Calculated properties

the gas-phase dissociative electron attachment e⁻ + Rh(NH2)(OAc)2 → Rh(OAc)2 + NH2⁻ by PBE0-D3(BJ)//ωB97X-D3(BJ) (remark: not checked against measurements) → thermochemical threshold energy at 0 K 1.27 eV
gas-phase ion-pair dissociation e⁻ + AsHF2 → AsF2⁺ + H⁻ + e⁻ by PBE0-D3(BJ)//ωB97X-D3(BJ) (remark: not checked against measurements) → thermochemical threshold energy at 0 K 11.31 eV
dissociative electron capture by RuI yielding Ru⁻ + I in the gas phase by CCSD(T)//ωB97X-D3(BJ) (remark: not checked against measurements; includes a large, rough spin-orbit shift; an atom's spin-orbit lowering may be too small) → thermochemical threshold energy at 0 K 1.53 eV
gas-phase ion-pair dissociation e⁻ + WHCl2 → WHCl⁺ + Cl⁻ + e⁻ by r²SCAN-D4//ωB97X-D3(BJ) (remark: not checked against measurements) → thermochemical threshold energy at 0 K 9.16 eV
gas-phase EI fragmentation pathway MoSCl4 + e⁻ → MoSCl3 + Cl⁺ + 2e⁻ by CCSD(T)//ωB97X-D3(BJ) (remark: not checked against measurements; some of this molecule's thresholds have a large triples correction) → thermochemical threshold energy at 0 K 15.06 eV
gas-phase ion-pair formation e⁻ + GaF3(NHMe2) → GaF3⁻ + HNMe2⁺ + e⁻ by PBE0-D3(BJ)//ωB97X-D3(BJ) (remark: not checked against measurements) → thermochemical threshold energy at 0 K 7.97 eV
dissociative electron capture by gaseous BH2(CO) to give BH(CO) + H⁻ by PBE0-D3(BJ)//ωB97X-D3(BJ) (remark: not checked against measurements) → thermochemical threshold energy at 0 K 3.11 eV
dissociative electron capture by gaseous LuOF to give LuO + F⁻ by PBE0-D3(BJ)//ωB97X-D3(BJ) (remark: not checked against measurements) → thermochemical threshold energy at 0 K 2.32 eV
gas-phase dissociative electron attachment e⁻ + MeN=CH2 → CH2NCH2⁻ + H, parent molecule: N-methylmethanimine by ωB97M-V//ωB97X-D3(BJ) (remark: not checked against measurements) → thermochemical threshold energy at 0 K 3.14 eV
dissociative electron capture by gaseous SeO2Cl to give SeOCl + O⁻ by CCSD(T)//ωB97X-D3(BJ) (remark: not checked against measurements) → thermochemical threshold energy at 0 K 1.05 eV
dissociative electron capture by gaseous RhFCl to give RhF + Cl⁻ by B2GP-PLYP-D3(BJ)//ωB97X-D3(BJ) (remark: not checked against measurements) → thermochemical threshold energy at 0 K -0.04 eV
gas-phase dissociative electron attachment e⁻ + Pt(CO)2(CNMe) → Pt(CO)2 + CNMe⁻ (as loosely held pieces), CNMe: methyl isocyanide by B2GP-PLYP-D3(BJ)//ωB97X-D3(BJ) (remark: not checked against measurements) → thermochemical threshold energy at 0 K 1.43 eV
dissociative electron ionisation of an isolated ZnCl(OSiH3) molecule into Zn(OSiH3)⁺, atomic chlorine and 2 outgoing electrons by ωB97M-V//ωB97X-D3(BJ) (remark: not checked against measurements) → thermochemical threshold energy at 0 K 13.21 eV
dissociative electron ionisation of an isolated IrH(PF3) molecule into Ir(PF3)⁺, atomic hydrogen and 2 outgoing electrons by ωB97M-V//ωB97X-D3(BJ) (remark: not checked against measurements; unsure, as CCSD(T) disagrees; includes a large, rough spin-orbit shift) → thermochemical threshold energy at 0 K 10.84 eV
gas-phase ion-pair formation e⁻ + CrO2HEt → CrO2Et⁺ + H⁻ + e⁻ by ωB97M-V//ωB97X-D3(BJ) (remark: not checked against measurements) → thermochemical threshold energy at 0 K 10.45 eV
the gas-phase dissociative ionization e⁻ + Nb(NtBu)(NEt2)3 → Nb(NEt2)3 + NtBu⁺ (rearranged) + 2 e⁻ by PBE0-D3(BJ)//ωB97X-D3(BJ) (remark: not checked against measurements) → thermochemical threshold energy at 0 K 11.42 eV